Computed values

Q: What does r²SCAN give for zirconium oxide (Zr$_6$O) (space group P-31c, #163)?
A: The mass density is 6.54 g cm⁻³, the decomposition energy ΔE$_d$ (compound minus competing phases) is -4 meV/atom, the cohesive energy (E$_{coh}$) is 6.16 eV per atom and the electronic density of states at the Fermi level N(E$_F$) is 0.43 per eV per atom.

Q: What does r2SCAN+rVV10 give for MoAl12 (space group Im-3)?
A: The mass density is 3.27 g cm⁻³, the decomposition energy ΔE$_d$ (compound minus competing phases) is 18 meV/atom, the cohesive energy (E$_{coh}$) is 4.02 eV per atom and the electronic density of states at the Fermi level N(E$_F$) is 0.27 per eV per atom.
Measurements on it find a density of 3.28 g/cm³ (pycnometric).

Q: What does r²SCAN give for niobium beryllium germanide (Nb$_2$BeGe) (space group Amm2, #38)?
A: The mass density is 7.53 g cm⁻³, the decomposition energy ΔE$_d$ (compound minus competing phases) is 23 meV/atom, the cohesive energy (E$_{coh}$) is 5.62 eV per atom and the electronic density of states at the Fermi level N(E$_F$) is 0.23 per eV per atom.

Q: What does r2SCAN+rVV10 give for magnesium manganese fluoride (Mg$_2$MnF$_6$) (space group P4$_2$/mnm, #136)?
A: The mass density is 3.50 g cm⁻³, the decomposition energy ΔE$_d$ (compound minus competing phases) is 9 meV/atom and the cohesive energy (E$_{coh}$) is 4.92 eV per atom.

Q: What does r2SCAN+rVV10 give for Cu2HgSnTe2S2 (space group No. 42)?
A: The mass density is 6.31 g cm⁻³, the decomposition energy ΔE$_d$ (compound minus competing phases) is 78 meV/atom and the cohesive energy (E$_{coh}$) is 3.18 eV per atom.

Task: estimate the r2SCAN+rVV10 result for KSn(C$_2$O$_4$)F (space group P2$_1$/c, #14).
Answer: mass density 3.41 g cm⁻³, decomposition energy ΔE$_d$ (compound minus competing phases) 126 meV/atom and cohesive energy (E$_{coh}$) 5.24 eV per atom

Task: estimate the r²SCAN result for M′-NdTaO$_4$.
Answer: mass density 8.13 g cm⁻³ and decomposition energy ΔE$_d$ (compound minus competing phases) -67 meV/atom

Task: estimate the r²SCAN result for potassium zinc arsenide (KZnAs) (space group P6$_3$/mmc, #194).
Answer: mass density 3.79 g cm⁻³, decomposition energy ΔE$_d$ (compound minus competing phases) -103 meV/atom and cohesive energy (E$_{coh}$) 2.34 eV per atom

Task: estimate the r2SCAN+rVV10 result for CsNa3Au (space group R-3m).
Answer: mass density 3.25 g cm⁻³, decomposition energy ΔE$_d$ (compound minus competing phases) 56 meV/atom, cohesive energy (E$_{coh}$) 1.68 eV per atom and electronic density of states at the Fermi level N(E$_F$) 0.51 per eV per atom

Task: estimate the PBEsol result for palladium silver telluride (Pd$_6$Ag$_3$Te) (space group P2$_1$/m, #11).
Answer: mass density 11.38 g cm⁻³, decomposition energy ΔE$_d$ (compound minus competing phases) 8 meV/atom and electronic density of states at the Fermi level N(E$_F$) 0.44 per eV per atom

Task: estimate the r²SCAN result for zirconium tungsten nitride (Zr$_3$WN$_6$) (space group Iba2, #45).
Answer: mass density 7.09 g cm⁻³ and cohesive energy (E$_{coh}$) 6.77 eV per atom

Task: estimate the r²SCAN result for inverse spinel MgGa$_2$O$_4$ (space group Imma, #74).
Answer: mass density 5.35 g cm⁻³, decomposition energy ΔE$_d$ (compound minus competing phases) 6 meV/atom and cohesive energy (E$_{coh}$) 5.07 eV per atom
As measured, MgGa2O4 (spinel, Fd-3m) has a density of 5.298 g/cm³ (X-ray density).

Task: estimate the r²SCAN result for hafnium germanide (Hf$_5$Ge$_4$) (space group Pnma, #62).
Answer: mass density 11.74 g cm⁻³, decomposition energy ΔE$_d$ (compound minus competing phases) -35 meV/atom, cohesive energy (E$_{coh}$) 6.02 eV per atom and electronic density of states at the Fermi level N(E$_F$) 0.36 per eV per atom

Task: estimate the r2SCAN+D4 result for ordered Ta$_2$Te$_{0.5}$Se$_{0.5}$ (space group P4mm, #99).
Answer: mass density 12.61 g cm⁻³, decomposition energy ΔE$_d$ (compound minus competing phases) 22 meV/atom and electronic density of states at the Fermi level N(E$_F$) 0.79 per eV per atom

Task: estimate the r2SCAN+rVV10 result for Zn$_2$SnSiAs$_4$ (space group I-4, #82).
Answer: mass density 5.20 g cm⁻³, decomposition energy ΔE$_d$ (compound minus competing phases) 7 meV/atom and cohesive energy (E$_{coh}$) 3.24 eV per atom

Q: What does r²SCAN give for wurtzite-stannite Cu$_2$HgGeS$_4$ (space group Pmn2$_1$, #31)?
A: The mass density is 5.51 g cm⁻³, the decomposition energy ΔE$_d$ (compound minus competing phases) is 1 meV/atom and the cohesive energy (E$_{coh}$) is 3.37 eV per atom.
When Cu2HgGeS4 (Pmn21) is measured, the density is 5.526 g/cm³ (wurtz-stannite, 300 K, X-ray).

Q: What does r²SCAN give for Mg4Rh7Ge6 (space group Im-3m)?
A: The mass density is 7.91 g cm⁻³, the decomposition energy ΔE$_d$ (compound minus competing phases) is 15 meV/atom, the cohesive energy (E$_{coh}$) is 4.60 eV per atom and the electronic density of states at the Fermi level N(E$_F$) is 0.42 per eV per atom.

Task: estimate the r²SCAN result for palladium zirconium germanide (Pd$_2$ZrGe) (space group P6$_3$/mmc, #194).
Answer: mass density 9.18 g cm⁻³, decomposition energy ΔE$_d$ (compound minus competing phases) 138 meV/atom, cohesive energy (E$_{coh}$) 5.15 eV per atom and electronic density of states at the Fermi level N(E$_F$) 0.74 per eV per atom

Q: What does r2SCAN+rVV10 give for cesium sulfide (Cs$_2$S$_2$) (space group Immm, #71)?
A: The mass density is 3.30 g cm⁻³, the decomposition energy ΔE$_d$ (compound minus competing phases) is 12 meV/atom and the cohesive energy (E$_{coh}$) is 3.08 eV per atom.
As measured, it has a density of 3.83 g/cm³.

Q: What does r²SCAN give for magnesium titanium nitride (MgTiN$_2$) (space group I-42d, #122)?
A: The mass density is 3.33 g cm⁻³, the decomposition energy ΔE$_d$ (compound minus competing phases) is 123 meV/atom and the cohesive energy (E$_{coh}$) is 5.44 eV per atom.

Q: What does r2SCAN+rVV10 give for BiPdTe (space group P213)?
A: The mass density is 9.80 g cm⁻³, the decomposition energy ΔE$_d$ (compound minus competing phases) is -38 meV/atom, the cohesive energy (E$_{coh}$) is 3.50 eV per atom and the electronic density of states at the Fermi level N(E$_F$) is 0.46 per eV per atom.
Measurements on it find a density of 10 g/cm³ (michenerite, X-ray density, approximate).

Task: estimate the r2SCANh result for gold scandium aluminum sulfide (Au$_8$Sc$_7$AlS$_{16}$) (space group R-3m, #166) (spin polarisation off).
Answer: mass density 5.65 g cm⁻³

Task: estimate the r²SCAN result for Zr$_2$Sb$_2$H (space group P-4m2, #115).
Answer: mass density 7.34 g cm⁻³, decomposition energy ΔE$_d$ (compound minus competing phases) 127 meV/atom, cohesive energy (E$_{coh}$) 4.41 eV per atom and electronic density of states at the Fermi level N(E$_F$) 0.33 per eV per atom

Q: What does PBEsol give for Ti2In3 (space group P4/m)?
A: The mass density is 7.60 g cm⁻³, the decomposition energy ΔE$_d$ (compound minus competing phases) is 36 meV/atom and the electronic density of states at the Fermi level N(E$_F$) is 0.69 per eV per atom.